Relaxed structures from a DFT study of the etch step *Ga + *PH2 + HF(g) → *Ga-F + PH3(g) (HF turning PH2 into PH3; once the site has reacted with 2 HF) on bare GaP(110)

They can include metastable forms, forms that only their symmetry keeps from distorting, and reference structures, such as a clean host or a free molecule. Many lattices were held, and may come from another functional. Learned potentials proposed many of the starting structures, and made any amorphous part.

A slab (3 F, 30 Ga, 3 H and 30 P atoms), relaxed in r2SCAN+rVV10 with the first 24 atoms held:
66
Lattice="11.5331 0 0 0 10.8735 0 0 0 25" pbc="T T F"
P 1.923 1.507 6
P 5.767 1.509 6
P 9.61 1.507 6
P 1.922 6.945 6.001
P 5.767 6.945 6
P 9.611 6.945 6.001
Ga 0 0.376 6.609
Ga 3.845 0.375 6.609
Ga 7.688 0.375 6.609
Ga 0 5.812 6.609
Ga 3.845 5.813 6.609
Ga 7.689 5.813 6.609
Ga 1.923 2.694 8.055
Ga 5.767 2.695 8.055
Ga 9.611 2.694 8.055
P 0 4.058 8.123
P 3.844 4.06 8.124
P 7.689 4.06 8.124
Ga 1.922 8.131 8.055
Ga 5.767 8.131 8.055
Ga 9.611 8.131 8.055
P 0 9.496 8.125
P 3.844 9.496 8.125
P 7.689 9.496 8.125
P 5.756 1.32 9.977
P 9.614 1.345 10.021
P 1.92 1.365 10.044
Ga 7.715 5.509 10.001
P 5.756 6.826 10.05
Ga 0.002 5.429 10.057
Ga 3.835 5.44 10.057
P 1.912 6.826 10.064
P 9.637 6.859 10.054
Ga 0.008 10.849 10.072
Ga 3.81 10.836 10.091
Ga 7.7 10.849 10.054
Ga 5.845 2.861 11.703
P 7.76 4.129 11.877
Ga 1.939 2.63 12.047
Ga 9.6 2.666 11.966
P 0.007 4.006 11.956
P 3.852 4.026 11.99
P 3.834 9.502 12.03
P 7.647 9.499 11.977
P 11.519 9.535 12.045
Ga 1.916 8.125 12.081
Ga 5.738 8.097 12.072
Ga 9.6 8.147 12.08
F 6.271 1.66 13.141
Ga 3.85 5.796 13.509
Ga 11.529 5.762 13.469
Ga 0 0.427 13.596
Ga 7.726 5.687 13.609
Ga 7.598 0.22 13.676
P 9.496 1.528 14.06
P 1.928 1.572 14.147
P 1.904 6.879 14.101
P 5.791 6.886 14.115
P 9.629 6.922 14.093
Ga 3.485 10.683 14.058
H 8.614 3.276 14.876
F 8.042 4.038 15.123
P 5.718 10.802 15.122
F 2.854 9.517 15.272
H 5.786 1.039 15.99
H 5.802 9.749 16.052

A slab (3 F, 30 Ga, 3 H and 30 P atoms), relaxed in r2SCAN+rVV10 with the first 24 atoms held:
66
Lattice="11.5331 0 0 0 10.8735 0 0 0 25" pbc="T T F"
P 1.923 1.507 6
P 5.767 1.509 6
P 9.61 1.507 6
P 1.922 6.945 6.001
P 5.767 6.945 6
P 9.611 6.945 6.001
Ga 0 0.376 6.609
Ga 3.845 0.375 6.609
Ga 7.688 0.375 6.609
Ga 0 5.812 6.609
Ga 3.845 5.813 6.609
Ga 7.689 5.813 6.609
Ga 1.923 2.694 8.055
Ga 5.767 2.695 8.055
Ga 9.611 2.694 8.055
P 0 4.058 8.123
P 3.844 4.06 8.124
P 7.689 4.06 8.124
Ga 1.922 8.131 8.055
Ga 5.767 8.131 8.055
Ga 9.611 8.131 8.055
P 0 9.496 8.125
P 3.844 9.496 8.125
P 7.689 9.496 8.125
P 5.755 1.329 9.98
P 1.913 1.371 10.044
P 9.608 1.368 10.042
Ga 7.717 5.492 10.013
P 5.759 6.816 10.041
Ga 7.704 10.861 10.05
Ga 0.001 5.421 10.059
Ga 3.836 5.434 10.057
P 1.915 6.815 10.057
P 9.635 6.848 10.051
Ga 3.803 10.848 10.084
Ga 11.529 10.857 10.069
Ga 5.843 2.861 11.718
P 7.761 4.123 11.929
Ga 9.608 2.645 12.043
P 0.007 3.999 11.958
P 3.851 4.028 11.996
Ga 5.733 8.127 12.028
P 3.823 9.508 12.017
P 7.648 9.513 11.968
P 11.529 9.518 12.023
Ga 1.94 2.624 12.06
Ga 1.914 8.115 12.065
Ga 9.599 8.16 12.055
F 6.276 1.643 13.136
Ga 3.834 5.807 13.503
Ga 7.674 5.848 13.483
Ga 11.512 5.755 13.46
Ga 11.511 0.397 13.582
Ga 7.64 0.225 13.688
Ga 3.532 10.712 14.037
P 1.923 1.544 14.141
P 9.535 1.519 14.132
P 1.885 6.878 14.093
P 9.615 6.935 14.087
P 5.752 6.955 14.094
P 5.739 10.778 15.122
F 2.825 9.539 15.264
H 5.773 1.014 15.993
H 5.774 9.715 16.05
H 3.576 8.678 16.32
F 4.153 8.231 16.929

A slab (3 F, 30 Ga, 3 H and 30 P atoms), relaxed in r2SCAN+rVV10 with the first 24 atoms held:
66
Lattice="11.5331 0 0 0 10.8735 0 0 0 25" pbc="T T F"
P 1.923 1.507 6
P 5.767 1.509 6
P 9.61 1.507 6
P 1.922 6.945 6.001
P 5.767 6.945 6
P 9.611 6.945 6.001
Ga 0 0.376 6.609
Ga 3.845 0.375 6.609
Ga 7.688 0.375 6.609
Ga 0 5.812 6.609
Ga 3.845 5.813 6.609
Ga 7.689 5.813 6.609
Ga 1.923 2.694 8.055
Ga 5.767 2.695 8.055
Ga 9.611 2.694 8.055
P 0 4.058 8.123
P 3.844 4.06 8.124
P 7.689 4.06 8.124
Ga 1.922 8.131 8.055
Ga 5.767 8.131 8.055
Ga 9.611 8.131 8.055
P 0 9.496 8.125
P 3.844 9.496 8.125
P 7.689 9.496 8.125
P 5.755 1.327 9.976
P 1.911 1.367 10.041
P 9.61 1.364 10.04
Ga 7.721 5.496 10.008
P 5.761 6.82 10.048
Ga 0.004 5.422 10.059
Ga 3.834 5.438 10.054
P 1.915 6.82 10.061
P 9.638 6.851 10.052
Ga 3.804 10.847 10.083
Ga 7.705 10.858 10.055
Ga 11.53 10.852 10.071
Ga 5.843 2.86 11.712
P 7.768 4.114 11.911
Ga 9.614 2.638 12.041
P 0.009 3.995 11.954
P 3.844 4.016 11.982
Ga 5.732 8.157 12.02
P 3.823 9.524 12.023
P 7.656 9.523 11.987
P 11.531 9.518 12.029
Ga 1.936 2.609 12.061
Ga 1.922 8.122 12.072
Ga 9.6 8.161 12.059
F 6.286 1.655 13.126
Ga 11.516 5.75 13.456
Ga 3.791 5.777 13.494
Ga 7.709 5.818 13.472
Ga 11.511 0.4 13.59
Ga 7.64 0.235 13.719
P 5.747 6.89 14.037
P 1.92 1.541 14.145
P 9.539 1.528 14.135
P 1.878 6.885 14.106
P 9.62 6.931 14.092
Ga 3.518 10.693 14.072
P 5.731 10.861 15.139
F 2.912 9.472 15.242
H 5.782 1.164 15.915
H 6.143 7.604 16.077
H 5.816 9.879 16.147
F 6.426 7.923 16.922

A slab (3 F, 30 Ga, 3 H and 30 P atoms), relaxed in r2SCAN+rVV10 with the first 24 atoms held:
66
Lattice="11.5331 0 0 0 10.8735 0 0 0 25" pbc="T T F"
P 1.923 1.507 6
P 5.767 1.509 6
P 9.61 1.507 6
P 1.922 6.945 6.001
P 5.767 6.945 6
P 9.611 6.945 6.001
Ga 0 0.376 6.609
Ga 3.845 0.375 6.609
Ga 7.688 0.375 6.609
Ga 0 5.812 6.609
Ga 3.845 5.813 6.609
Ga 7.689 5.813 6.609
Ga 1.923 2.694 8.055
Ga 5.767 2.695 8.055
Ga 9.611 2.694 8.055
P 0 4.058 8.123
P 3.844 4.06 8.124
P 7.689 4.06 8.124
Ga 1.922 8.131 8.055
Ga 5.767 8.131 8.055
Ga 9.611 8.131 8.055
P 0 9.496 8.125
P 3.844 9.496 8.125
P 7.689 9.496 8.125
P 5.754 1.327 9.97
P 1.915 1.371 10.044
P 9.61 1.37 10.041
Ga 0.011 5.438 10.047
Ga 7.701 5.49 10.017
P 9.63 6.835 10.04
Ga 7.701 10.864 10.039
Ga 3.84 5.417 10.074
P 1.93 6.827 10.069
P 5.749 6.827 10.059
Ga 3.807 10.844 10.085
Ga -0.001 10.861 10.061
Ga 5.856 2.806 11.748
P 0.017 4.028 11.942
P 7.755 4.111 11.928
P 7.664 9.489 11.94
Ga 9.625 2.675 12.024
P 3.858 3.993 12.023
Ga 9.607 8.14 12.035
P 11.523 9.51 12.006
Ga 1.92 2.617 12.066
Ga 1.95 8.154 12.071
Ga 5.714 8.152 12.055
P 3.838 9.582 12.06
F 6.417 1.493 13.053
Ga 11.444 0.399 13.534
Ga 0.009 5.777 13.451
Ga 3.83 5.797 13.502
Ga 7.692 5.832 13.478
Ga 7.759 0.212 13.614
P 9.545 1.561 14.113
P 1.903 6.912 14.1
P 5.763 6.924 14.092
P 9.624 6.933 14.08
Ga 3.408 10.816 14.076
P 1.769 1.565 14.155
F 4.854 0.766 14.838
F 3.309 9.457 15.253
P 6.751 10.252 15.64
H 5.586 9.471 15.663
H 7.698 9.408 16.262
H 6.576 0.359 16.624

A slab (3 F, 30 Ga and 29 P atoms), relaxed in r2SCAN+rVV10 with the first 24 atoms held:
62
Lattice="11.5331 0 0 0 10.8735 0 0 0 25" pbc="T T F"
P 1.923 1.507 6
P 5.767 1.509 6
P 9.61 1.507 6
P 1.922 6.945 6.001
P 5.767 6.945 6
P 9.611 6.945 6.001
Ga 0 0.376 6.609
Ga 3.845 0.375 6.609
Ga 7.688 0.375 6.609
Ga 0 5.812 6.609
Ga 3.844 5.813 6.609
Ga 7.689 5.813 6.609
Ga 1.923 2.694 8.054
Ga 5.767 2.695 8.055
Ga 9.61 2.694 8.054
P 0 4.058 8.123
P 3.844 4.06 8.124
P 7.689 4.06 8.124
Ga 1.922 8.131 8.055
Ga 5.767 8.131 8.055
Ga 9.611 8.131 8.055
P 0 9.496 8.125
P 3.844 9.496 8.125
P 7.689 9.496 8.125
P 5.767 1.336 9.99
P 1.909 1.373 10.041
P 9.609 1.378 10.038
Ga 11.53 5.434 10.049
Ga 7.694 5.472 10.033
P 1.924 6.803 10.041
Ga 3.815 0 10.053
Ga 3.856 5.418 10.074
P 5.758 6.831 10.067
P 9.62 6.837 10.051
Ga 7.707 10.855 10.05
Ga 11.521 10.864 10.06
Ga 5.84 2.77 11.818
Ga 1.919 2.643 12.043
Ga 9.628 2.681 12.025
P 0.017 4.046 11.96
P 3.858 4.006 12.026
P 7.739 4.092 11.956
Ga 1.909 8.117 12.02
P 3.842 9.503 11.953
P 7.668 9.533 11.971
P 11.518 9.521 12.008
Ga 5.772 8.137 12.088
Ga 9.589 8.156 12.05
F 6.17 1.466 13.205
Ga 3.863 5.82 13.502
Ga 7.682 5.837 13.497
Ga 11.528 5.807 13.474
Ga 11.427 0.412 13.551
Ga 7.712 0.237 13.705
Ga 3.276 10.69 13.851
P 1.831 1.555 14.143
P 9.54 1.599 14.113
P 1.919 6.94 14.077
P 9.616 6.95 14.093
P 5.768 6.954 14.136
F 6.854 10.464 15.102
F 3.729 9.797 15.291

A slab (3 F, 30 Ga and 29 P atoms), relaxed in r2SCAN+rVV10 with the first 24 atoms held:
62
Lattice="11.5331 0 0 0 10.8735 0 0 0 25" pbc="T T F"
P 1.923 1.507 6
P 5.767 1.509 6
P 9.61 1.507 6
P 1.922 6.945 6.001
P 5.767 6.945 6
P 9.611 6.945 6.001
Ga 0 0.376 6.609
Ga 3.845 0.375 6.609
Ga 7.688 0.375 6.609
Ga 0 5.812 6.609
Ga 3.845 5.813 6.609
Ga 7.689 5.813 6.609
Ga 1.923 2.694 8.055
Ga 5.767 2.695 8.055
Ga 9.611 2.694 8.055
P 0 4.058 8.123
P 3.844 4.06 8.124
P 7.689 4.06 8.124
Ga 1.922 8.131 8.055
Ga 5.767 8.131 8.055
Ga 9.611 8.131 8.055
P 0 9.496 8.125
P 3.844 9.496 8.125
P 7.689 9.496 8.125
P 5.767 1.335 9.99
P 1.909 1.373 10.041
P 9.608 1.378 10.038
Ga 11.53 5.435 10.048
Ga 7.694 5.471 10.033
P 1.926 6.803 10.041
Ga 3.857 5.417 10.074
P 5.759 6.832 10.067
P 9.619 6.836 10.051
Ga 3.815 10.871 10.054
Ga 7.707 10.855 10.05
Ga 11.521 10.864 10.059
Ga 5.841 2.769 11.817
Ga 1.919 2.643 12.04
Ga 9.628 2.683 12.025
P 0.017 4.048 11.959
P 3.858 4.005 12.025
P 7.738 4.092 11.957
Ga 1.909 8.116 12.02
Ga 9.589 8.154 12.049
P 3.842 9.503 11.955
P 7.668 9.533 11.971
P 11.518 9.519 12.004
Ga 5.773 8.137 12.089
F 6.17 1.464 13.205
Ga 11.426 0.412 13.541
Ga 3.862 5.819 13.501
Ga 7.681 5.836 13.501
Ga 11.529 5.806 13.474
Ga 7.716 0.237 13.705
Ga 3.28 10.697 13.85
P 1.828 1.556 14.139
P 9.543 1.6 14.111
P 1.92 6.94 14.077
P 9.616 6.949 14.093
P 5.767 6.954 14.136
F 6.864 10.462 15.105
F 3.773 9.834 15.295

A slab (3 F, 30 Ga and 29 P atoms), relaxed in r2SCAN+rVV10 with the first 24 atoms held:
62
Lattice="11.5331 0 0 0 10.8735 0 0 0 25" pbc="T T F"
P 1.923 1.507 6
P 5.767 1.509 6
P 9.61 1.507 6
P 1.922 6.945 6.001
P 5.767 6.945 6
P 9.611 6.945 6.001
Ga 0 0.376 6.609
Ga 3.845 0.375 6.609
Ga 7.688 0.375 6.609
Ga 0 5.812 6.609
Ga 3.845 5.813 6.609
Ga 7.689 5.813 6.609
Ga 1.923 2.694 8.055
Ga 5.767 2.695 8.055
Ga 9.611 2.694 8.055
P 0 4.058 8.123
P 3.844 4.06 8.124
P 7.689 4.06 8.124
Ga 1.922 8.131 8.055
Ga 5.767 8.131 8.055
Ga 9.611 8.131 8.055
P 0 9.496 8.125
P 3.844 9.496 8.125
P 7.689 9.496 8.125
P 5.758 1.34 9.985
P 1.913 1.373 10.048
Ga 7.732 5.497 10.003
P 5.762 6.8 10.032
Ga 7.705 10.866 10.042
P 9.608 1.376 10.052
Ga 3.828 5.434 10.054
Ga 11.53 5.405 10.076
P 1.908 6.814 10.057
P 9.642 6.855 10.056
Ga 3.81 10.861 10.071
Ga 11.527 10.862 10.069
Ga 5.832 2.916 11.688
P 7.77 4.14 11.914
P 7.631 9.502 11.949
P 0.009 3.985 11.999
P 3.828 4.042 11.998
Ga 5.745 8.094 12.023
P 3.855 9.483 11.968
P 11.526 9.524 12.023
Ga 1.943 2.596 12.088
Ga 9.591 2.636 12.077
Ga 1.912 8.126 12.057
Ga 9.597 8.169 12.068
F 6.28 1.763 13.15
Ga 3.845 5.826 13.504
Ga 7.677 5.847 13.485
Ga 11.53 5.78 13.469
Ga 7.457 0.271 13.602
Ga 11.49 0.379 13.617
Ga 3.665 10.642 13.989
P 1.901 6.922 14.1
P 9.618 6.939 14.093
P 5.762 6.959 14.108
P 1.981 1.465 14.157
P 9.452 1.474 14.154
F 5.814 10.666 14.454
F 3.469 9.563 15.371
